DFT results

Crystal & Case & Theory & Remark & Vacuum level (VL) shift due to the adsorbate, referenced to the adsorbate-free surface [eV] \\
\hline
non-crystalline Al2O3 carrying 7.2 fluorine atoms per nm² of surface & intact adsorbed EtOH, areal coverage of 0.90 per square nanometer & r²SCAN on r²SCAN+rVV10 geometries & one small patch, and a learned potential made the glass; the surface is metastable, as it has a lower form & -1.06 \\
dried amorphous SiO2, with strained, exposed Si and 1.4 free OH per nm² & intact adsorbed EtOH, coverage 0.69 per nm² & r²SCAN on r²SCAN+rVV10 geometries & one small patch, and a learned potential made the glass; the surface is metastable, as it has a lower form & -0.92 \\